First-principles data

DFT (r2SCAN) predicts that orthorhombic Mg₅Rh₆As [Immm, orthorhombic] has a computed energy gap of 0.00 eV.
DFT (r2SCAN) predicts that Hf3ZrRu2 [P4/mmm] has a computed energy gap of 0.00 eV.
hybrid DFT (HSE06) predicts that triclinic RbAlBr₆ [P1, triclinic] has a computed energy gap of 3.31 eV.
hybrid DFT (HSE06) gives trigonal Hg₂ReF₆ [P3̄1m, trigonal] a computed energy gap of 0.00 eV.
hybrid DFT (HSE06) predicts that orthorhombic CaBiCr₂O₆ [Pmn2₁, orthorhombic] has a computed energy gap of 0.27 eV.
r²SCAN+rVV10 predicts that orthorhombic ordered Cs₀.₇₅K₀.₂₅Br [Cmmm, orthorhombic] has a computed energy gap of 4.79 eV.
hybrid DFT (HSE06) predicts that triclinic CaCrP₂O₇ [P1̄, triclinic] has a computed energy gap of 4.12 eV.
r²SCAN+rVV10 gives orthorhombic C₃H₄N₆O₄ [Pna2₁, orthorhombic] a computed energy gap of 1.67 eV.
hybrid DFT (HSE06) gives monoclinic RhSeBr [C2/m, monoclinic] a computed energy gap of 1.74 eV.
hybrid DFT (HSE06) gives monoclinic C₁₄H₂₂ [P2₁/c, monoclinic] a computed energy gap of 5.39 eV.
hybrid DFT (HSE06) gives Ag2CdGeTeSe3 [Cm] a computed energy gap of 0.70 eV.
hybrid DFT (HSE06) predicts that monoclinic Sr₃S₂I₂ [C2/m, monoclinic] has a computed energy gap of 3.95 eV.